First-principles data

[WO2(OH)2(H2O)2](aq) + C6H6O3 ⇌ [WO2(C6H5O3)(OH)(H2O)](aq) + 2 H2O, ligand, in any protonation state: maltolate | r2SCAN-D4/SMD//B3LYP-D4 with no outer waters (remark: not checked against measurements, and ωB97M-V/SMD's mean absolute error on binding constants is 8.1 log units) | common logarithm of the reaction equilibrium constant at 25 °C 7.5